Calculated properties

When the reaction Cu(P(CH3)3)(Cp)* → Cu(Cp)* + P(CH3)3* on Al-terminated θ-CuAl2(001) precovered with 6.6 CH3 per nm² (lateral cell area: 1.83 nm²) is calculated with rev-vdW-DF2 (remark: the surface itself rearranges; the layer rearranges into a higher form than its reference, and a lower one may exist), the breaking Cu-P bond distance at the TS is 2.79 Å, the absolute value of the transition-state imaginary frequency, frozen slab is 57 1/cm, the net charge on the adsorbate at the saddle point (Bader partitioning) is -0.89 e and the ZPE correction to the forward barrier is -0.02 eV.